Crystal  Symmetry  System  Functional  Remark  Result
Ru2Co3Ni3  P4mm, No. 99  on the lattice of Fe2Co3Ni3  DFT-PBEsol  -  net spin moment 0.4 μB per atom
MgZnSe2  P3m1  -  DFT-r2SCAN  -  theoretical E_g^dir 2.240 eV
W2MoSi6  C222, No. 21  -  MACE-MPA-0 (machine-learned potential)  without LO-TO splitting  top zone-centre optical mode 430 1/cm
LiCrPBr  P3m1  -  DFT-PBE  -  net spin moment 0.8 μB per atom
Fe2PdNi  P4/mmm, No. 123  -  revTPSS  -  DOS near E_F (about ±0.2 eV) 0.596 states/eV per atom; spin polarization ratio near the Fermi energy -49.35 %; largest atomic spin magnetic moment 2.787 μB
Ag2GaAlO4  C2/m, No. 12  -  SevenNet-l3i5 (machine-learned potential)  without LO-TO splitting  top zone-centre optical mode 595 1/cm
Mn3PtN  R-3m, No. 166  +1% biaxial strain in the (10-10) plane  DFT (LDA)  -  net spin moment 0.0 μB per atom
Li2NbSe2  P-4m2, No. 115  P-4m2 order with 33% unlike pairs  DFT-PBEsol  -  V/N 20 Å³ per atom